Formula; Space group; System; Method; (+/0) thermodynamic transition level above the valence band edge [eV]; Donor ionization energy (+/0) [eV]; Acceptor ionization energy (0/−) [eV]; (0/−) thermodynamic transition level below the conduction band edge [eV]
Lu2O2(O2); C2/m; nitrogen-on-oxygen substitution (N_O), crystallographic site 4i, (x, y, z) = (0.4, 0, 0.55); HSE06; 2.01; 3.92; 2.75; 3.18